Calculated properties

In₃P₂As (C222)
functional: GFN1-xTB (tight binding)
Debye temperature ΘD from the average sound velocity: 230.4 K

ordered AlP₀.₂₅As₀.₇₅ (Amm2)
functional: GFN1-xTB (tight binding)
Debye temperature ΘD from the average sound velocity: 352.2 K

Al4PAs2Sb (Amm2)
functional: SevenNet-l3i5+D3(BJ) (machine-learned potential)
Debye temperature ΘD from the average sound velocity: 322.1 K

rock-salt InN (Fm-3m)
functional: GGA-PBEsol
Debye temperature ΘD from the average sound velocity: 499.3 K
experiment: InN (P63mc): Debye temperature 674 K (300 K)

alumina (Al₂O₃) (R3m)
functional: rigid-ion Morse (force field)
Debye temperature ΘD from the average sound velocity: 800.5 K
experiment: Al2O3 (phase not stated): Debye temperature 923 K (approximate)

CrMoN₂ (P3̄m1)
functional: GGA-PBE
remark: doubtful
Debye temperature ΘD from the average sound velocity: 845.6 K

full-Heusler VCo₂Sn
functional: GGA-PBEsol
Debye temperature ΘD from the average sound velocity: 393.2 K

titanium arsenide (TiAs) (Fm3̄m)
functional: PET-OMat-S (machine-learned potential)
Debye temperature ΘD from the average sound velocity: 375.5 K

ordered YIn₀.₅Al₀.₅N₂ (P2/m)
functional: GGA-PBEsol
Debye temperature ΘD from the average sound velocity: 543.9 K

In₂GaP₃ (I4̄m2)
functional: GGA-PBEsol
Debye temperature ΘD from the average sound velocity: 327.9 K

ordered Hg₀.₂₅Mg₀.₇₅S₀.₇₅Se₀.₂₅ (P3m1)
functional: GGA-PBE
Debye temperature ΘD from the average sound velocity: 245.9 K

ZrNbN2 (P4/mmm)
functional: GGA-PBE
Debye temperature ΘD from the average sound velocity: 631.8 K

ordered ScGa₀.₅Al₀.₅O₃ (Cm)
functional: LDA
Debye temperature ΘD from the average sound velocity: 595.4 K

Sc₂CN (R3̄m)
functional: GGA-PBE
Debye temperature ΘD from the average sound velocity: 697.6 K

hafnium ditelluride (HfTe₂) (Pa3̄)
functional: r²SCAN+D3(BJ)
Debye temperature ΘD from the average sound velocity: 213.0 K

ordered HfS₁.₇₅Se₀.₂₅ (R3m)
functional: GGA-PBE
Debye temperature ΘD from the average sound velocity: 252.3 K

ordered Sc₀.₅In₀.₅N (R3̄m)
functional: GGA-PBE
Debye temperature ΘD from the average sound velocity: 599.0 K

YSc2AlN4 (P2/m)
functional: GGA-PBE
Debye temperature ΘD from the average sound velocity: 755.9 K

Si₃Ge₈C (Pm)
functional: GFN1-xTB (tight binding)
Debye temperature ΘD from the average sound velocity: 327.4 K

copper manganese antimonide (MnCuSb) (F4̄3m), on the lattice of MnPtSb
functional: GGA-PBEsol
Debye temperature ΘD from the average sound velocity: 252.4 K

ZrSi₃O₈ (Cmmm)
functional: GGA-PBEsol
Debye temperature ΘD from the average sound velocity: 908.5 K

Y₃ScIn₄Ga₄N₁₂ (P3m1)
functional: GGA-PBEsol
Debye temperature ΘD from the average sound velocity: 441.6 K

Li3SI (R3)
functional: r²SCAN+D4
Debye temperature ΘD from the average sound velocity: 294.3 K

Au₂ScGaSe₄ (P3̄m1)
functional: r²SCAN+D3(BJ)
Debye temperature ΘD from the average sound velocity: 170.4 K

bct Sn (I4/mmm)
functional: GGA-PBEsol
Debye temperature ΘD from the average sound velocity: 149.7 K
experiment: Sn (phase not stated): Debye temperature 195 K (calorimetric, low temperature)

ordered W₀.₅Mo₀.₅ (Cmmm)
functional: EAM (force field)
Debye temperature ΘD from the average sound velocity: 408.9 K

MoSiC₂ (P4̄m2)
functional: GGA-PBE
Debye temperature ΘD from the average sound velocity: 528.3 K

B₄AlNAs₄ (R3m)
functional: GFN1-xTB (tight binding)
Debye temperature ΘD from the average sound velocity: 639.6 K

In₂AlN₂As (Imm2)
functional: PET-MAD-S 1.6 (machine-learned potential)
Debye temperature ΘD from the average sound velocity: 362.2 K

aluminum phosphide (AlP) (P6̄m2)
functional: GFN1-xTB (tight binding)
Debye temperature ΘD from the average sound velocity: 425.0 K
experiment: AlP (F-43m): Debye temperature 687 K (300 K)

ordered InP₀.₅As₀.₅ (C2)
functional: GGA-PBE
remark: doubtful
Debye temperature ΘD from the average sound velocity: 239.7 K

VTaC₂ (P6̄m2)
functional: GGA-PBEsol
Debye temperature ΘD from the average sound velocity: 573.5 K